PBEsol run on Cu4OSe (space group P-43m) finished: average electron effective mass = 0.51 m_e
RPBE run on LiCuZr4S8 (space group I-4m2), neutral sulfur-site vacancy (next to 1 Li and 3 Zr), 28-atom cell (remark: doubtful: the average over energy may be far from the value at the Fermi level itself, and can even change the other way) finished: DOS near EF (about ±0.4 eV) = 0.439 states/eV per atom
HSE06 run on rock-salt indium mononitride (space group Fm-3m) finished: calculated direct band gap = 1.885 eV; vs expt.: InN (P63mc): band gap 0.7 eV (approximate)
PBEsol run on B2 AlPd, (110) facet, 4.3 Å film finished: DOS near EF (about ±0.2 eV) = 0.436 states/eV per atom
PET-OMAD-S (machine-learned potential) run on GeSc2SeS3 (space group Imm2) finished: heat of formation = -1.35 eV atom⁻¹
PBEsol run on PtNi3 (space group P4/mmm), (110) surface, 7.4 Å film finished: electron work function = 5.24 eV
PBEsol run on titanium(IV) oxide-II (space group Pbcn), (001) facet, 7.3 Å film finished: electron affinity (EA) = 4.52 eV; vs expt.: TiO2 (rutile, P42/mnm): electron affinity 3.9 eV (approximate)
r²SCAN run on hexaboron monoxide (space group R-3m), substitutional nitrogen on the oxygen site, 12.5% N finished: M_tot per cell = 0.999 Bohr magnetons, maximum atom-resolved spin moment = 0.413 Bohr magnetons
PBE+D3(BJ) run on K3TeH (space group Pm-3m) finished: cell volume per atom = 29.3 Å³ per atom
r²SCAN run on MoCrC2 (space group P-3m1), (10-10) facet, 9.7 Å film (remark: doubtful) finished: electron work function = 4.50 eV
PBE+D4 run on ordered In0.75Al0.25P (space group Cm) finished: mh* (harmonic average over directions) = 0.192 m_e
WC run on SnGeSi4 (space group Cm) (remark: doubtful: it includes the strain energy of another functional's geometry) finished: heat of formation = 0.06 eV atom⁻¹
PBEsol run on NiPdGe2 (space group Pmn21), (100) facet, 3.5 Å film finished: surface energy per unit area = 1.30 J m-2
PBEsol run on Mn2CoCuSb2 (space group R3m), neutral Mn vacancy (4-fold site), 24-atom cell, from the pure elements (remark: doubtful: it includes the strain energy of another functional's geometry) finished: defect formation enthalpy ΔHf = 0.36 eV
r²SCAN run on cotunnite-type strontium dihydride (space group Pnma) finished: calculated widest gap in the density of states around EF = 3.670 eV, calculated energy gap between occupied and unoccupied states = 3.670 eV
HSE06 run on zinc germanium dinitride (space group R3m), neutral germanium antisite on the zinc site, 28-atom cell finished: calculated widest gap in the density of states around EF = 0.399 eV, calculated energy gap between occupied and unoccupied states = 0.168 eV, M_tot per cell = 0.000 Bohr magnetons, maximum atom-resolved spin moment = 0.000 Bohr magnetons; vs expt.: undoped ZnGeN2 (Pna21): band gap 3.2 eV